First-principles data

With r2SCAN+rVV10, we obtain for a C atom (bonded to N and 2 C; C-N 1.37 Å, C-C 1.40 to 1.41 Å) of intact adsorbed benzotriazole on bare Cu(111) (coverage 1.14 per nm²) a perpendicular height above the outermost heavy atom of the adsorbate-free substrate of 2.9 angstrom.
With r2SCAN+rVV10, we obtain for an N atom (bonded to 2 C and Hf; N-C 1.45 Å, N-Hf 2.14 Å) of intact adsorbed Hf(NMe2)4 on Ru(0001) slab with H adatoms in threefold fcc sites at full monolayer coverage (θ = 0.99 nm⁻²) (remark: partly dissociated, with a bond stretched by over 18%; a bond of the surface opens) a perpendicular height above the outermost heavy atom of the adsorbate-free substrate of 3.0 angstrom.